Computed values

At the HSE06 level, Mo on Se's site beside a vacancy of Se in the same plane in free-standing monolayer 2H-MoSe2 (remark: may be a broken-symmetry spin state; such sites, shapes and spins missed their lab check) shows a net spin moment (charge -1) of 1 μB.
At the r2SCAN level, substitutional F solute on the Te site at a coherent (111) twin boundary in cadmium telluride (No. 216) (rotation-type twin, total supercell charge +1) shows a Bader charge of F (on the site nearest the fault plane) of -0.79 e, a distance from F to its nearest atom (on the site nearest the fault plane) of 2.211 Å, a Bader charge of F (far from the fault) of -0.79 e and a distance from F to its nearest atom (far from the fault) of 2.21 Å.
According to PBEsol, N-substituted O site in an a-SiO2 stack with Mo(110) electrodes on both sides and 1.8 more O per square nanometre (1.5 Å from the outermost atomic plane of the electrode at interface 1, coordinated by 2 Mo and 1 Si, 8.9×10¹³ cm⁻²) (remark: one site in one model; includes a wider rearrangement of the stack; not checked against measurements) has a formation energy at the electrode's Fermi level (against N2 molecules and O2 molecules) of 1.81 eV.
According to rev-vdW-DF2, the elementary step Ir(acac)(CO)* → Ir(CO)* + acac* over Ir(111) (acac: acetylacetonate) (remark: this method missed its lab check; the saddle has no imaginary mode on a rigid slab) has an activation barrier from the adsorbed reactant of 0.75 eV.
According to r²SCAN ΔSCF on r²SCAN+rVV10 geometries, a C atom (in C12H14Hf; bonded to H, 2 C and Hf; one of 8 alike) of the adsorbed product of the step O-H* + O-Hf(MeCp)2(OMe)* → (O)2Hf(MeCp)2* + MeOH (earlier: Hf(MeCp)2Me(OMe) binds at O-H and loses Me as CH4) on monoclinic HfO2(-111) hydroxylated to 2.3 bridged and 2.3 terminal OH groups/nm² (adsorbed at a surface density of 0.76 × 10¹⁴ per cm²) (remark: its lab check passed, but had no case like this; the product may have lower forms) has a core-level C 1s binding energy (from the vacuum level of the adsorbate-free surface, calibrated to one measured line) of 289.66 eV.
According to r2SCAN, interstitial Cu in amorphous Y2Si2O7 (q = 0 e, averaged over the simulation cells) (remark: a learned potential made the glass; charge or spin leaves the guest in some cells; a saddle is unconfirmed) has a Bader charge of Cu (at the transition state of migration) of 0.38 e, a net spin moment (at the transition state of migration) of 1 μB, a distance from Cu to its nearest atom (at the transition state of migration) of 2.08 Å and a strain energy of the glass (at the transition state of migration) of 1.22 eV.
According to PBE0-D3(BJ) on r²SCAN+rVV10 geometries, one H2 molecule in amorphous Nb2O5 (at one cell's bottleneck, in a ring of 6 Nb and 6 O atoms, centred 1.95 Å from the nearest atom of the undisturbed glass, closest contact H to O 1.93 Å) (remark: not checked against measurements; a learned potential made the glass) has a barrier to permeation (highest point of the easiest path through the glass, relative to the free gas) of 0.69 eV and a barrier to diffusion (highest point of the easiest path through the glass, relative to the lowest site) of 0.90 eV.
At the r²SCAN + SOC + Boltzmann transport with a constant mean free path level, PdTeI (No. 131) (after r2SCAN structural relaxation) (remark: the same calculation in r2SCAN missed its lab check; without dispersion, so weakly bound layers or chains may lie too far apart; so anisotropic that a polycrystal's value can lie far from the mean; numerically unsure, as it hardly conducts in one direction) shows an apparent carrier density from the size of the mean Hall coefficient at 295 K of 0.0905 ×10²² cm⁻³.
According to r²SCAN ΔSCF on r²SCAN+rVV10 geometries, a surface O atom (bonded to H and Si; donating an H bond to O; 1.9 Å below the adsorbate-free surface's top heavy atom) beside reacted iPrOH (split into C3H7O (on Si) and H (on O)) on SiO2 (amorphous, dried, strained and exposed Si, free OH: 1.4/nm²) (adsorbed at a surface density of 0.69 × 10¹⁴ per cm²) (remark: its lab check passed, but had no case like this; one small patch, and a learned potential made the glass; the surface is metastable, as it has a lower form; other products may be lower) has a core-level O 1s binding energy (from the vacuum level of the adsorbate-free surface, calibrated to one measured line) of 537.83 eV, a core-level O 1s binding-energy shift (relative to the substrate's own line) of -0.34 eV, an initial-state part of the O 1s shift (relative to the substrate's own line) of -0.55 eV and a final-state (screening) part of the O 1s shift (relative to the substrate's own line) of 0.21 eV.
At the harmonic transition-state theory on rev-vdW-DF2 level, the reaction SiH3F* → SiH3* + F* on Ru(0001) (remark: this method missed its lab check on barriers; it probably has a faster way to split; only an estimate, as no saddle converged; a reactant or product has no intact minimum) shows a log10 of the backward rate constant in s⁻¹ (300 °C, per site at unit coverages) of 8.1.
At the scalar-relativistic CCSD(T) level, the Ge–Ge pair (neutral atoms, isolated) (most stable electronic state found, E = 0 for the dissociated atoms) (remark: not checked against measurements) shows an interaction energy (0.7 Å apart) of 529.8 eV, an interaction energy (0.8 Å apart) of 297.4 eV, an interaction energy (0.9 Å apart) of 170.9 eV, an interaction energy (1 Å apart) of 102.1 eV, an interaction energy (1.1 Å apart) of 62.81 eV and an interaction energy (1.2 Å apart) of 39.23 eV.
According to PBEsol (partly with r²SCAN force constants) + Boltzmann transport (3- and 4-phonon and isotope scattering), 2H-aluminum nitride (spherical average) (remark: only informally compared with measurements) has a lattice thermal conductivity at 200 K of 658 W/(m K), a lattice thermal conductivity at 300 K of 313 W/(m K), a lattice thermal conductivity at 400 K of 203 W/(m K) and a lattice thermal conductivity at 600 K of 119 W/(m K). Experimentally, it has a thermal conductivity of 180 W/(m K) (wurtzite, ceramic).
At the LDA on r²SCAN+rVV10 geometries level, the 6-cation-layer brookite TiO2(001) slab in vacuum (planes indexed using lattice constants 9.2, 5.4, 5.1 Å, after adsorption of 3 H2O on each face of the 50 Å² cell) (remark: not checked against measurements; these methods wrongly put other TiO2 phases below rutile) shows an energy relative to the bulk rutile (P42/mnm) phase and free H2O at 0 K of -83.3 meV per cation and an energy of the crystal that it was cut from relative to the bulk rutile (P42/mnm) phase of -31.7 meV per cation.
At the r2SCAN level, titanium nitride (No. 225) (tensile loading in the [111] direction, uniaxial stress state) (remark: past the first instability in r2SCAN) shows a true tensile stress (at 47.5% tensile strain) of 109.7 GPa.
According to RPBE on r²SCAN+rVV10 geometries, one Au atom on free-standing pristine monolayer 1T-PtSe2 (remark: the same calculation in r2SCAN+rVV10 missed its lab check) has a binding energy (at its deepest site, against the free atom, positive if bound) of 0.70 eV and an energy relative to the free atom (at the transition state for passing through) of 1.99 eV.
According to PBEsol + Boltzmann transport with a constant relaxation time, Rb4Au7Sn2 (R-3m) (r2SCAN structure) (remark: the same calculation in r2SCAN missed its lab check on Hall coefficients for a constant mean free path) has an ordinary weak-field Hall coefficient at 295 K (negative if electron-like) (field along a) of -4.10 ×10⁻¹⁰ m³/C, an ordinary weak-field Hall coefficient at 295 K (negative if electron-like) (field along c) of -23.4 ×10⁻¹⁰ m³/C and an ordinary weak-field Hall coefficient at 295 K (negative if electron-like) (averaged over directions) of -10.5 ×10⁻¹⁰ m³/C.